LAK on r²SCAN geometries predicts that a Ga atom (neighbours O at 1.85, 1.86, 1.86 and 1.89 Å; nearest metal In at 2.98 Å; 3.29 Å from the defect) at an O vacancy (charge +2; the missing O was bonded to 3 In and 1 Zn; nearest metals In at 1.8 Å, Zn at 2.2 Å, In at 2.4 Å, In at 2.6 Å and Zn at 3.3 Å) in amorphous InGaZnO₄ cooled from the melt at 270 K/ps (remark: such values missed their lab check; a learned potential made the glass; includes a lasting rearrangement of the glass) has a ⁷¹Ga quadrupolar coupling constant C_Q of 23.3 MHz and a η (EFG) of 0.68.